Calculated properties

r2SCAN gives K4CdSb2 in R-3m (remark: doubtful) a directional harmonic mean hole mass ⟨1/mh*⟩⁻¹ of 1.589 m_0. GFN1-xTB (tight binding) gives In2Al2P3As in P3m1 a volume of 23.8 Å^3/atom.